Al5AsInSb5 [No. 6] by DFT-LDA => mixing enthalpy with respect to Pm InAl5Sb6 and Pm InAl5As6 10.13 meV/atom